Simulation summary

| formula | theory | remark | result |
|---|---|---|---|
| LaAlO3/BiAlO3 heterojunction, coherently strained to (001)-oriented LSAT | a dielectric-dependent hybrid + SOC | - | hole barrier from the first layer into the second -0.526 eV; calculated first layer's gap 5.449 eV; calculated second layer's gap 2.878 eV |
| orthorhombic TlF(100) contacted by tetragonal Nb3Si(100) | r2SCAN+rVV10 with HSE06 band edges | this method failed a lab check: a barrier's change between two metals on one substrate | electron barrier 0.75 eV; hole barrier 2.74 eV |